| Formula | Case | Theory | Remark | Minimum interatomic distance to Ge [Å] |
|---|---|---|---|---|
| extra Ge atom in OSG (SiCOH) with a methyl group on every Si | in the +1 charge state, mean over the most stable site of each cell | r2SCAN meta-GGA | this method missed its lab check; the glass is a bond-switching model | 2.09 |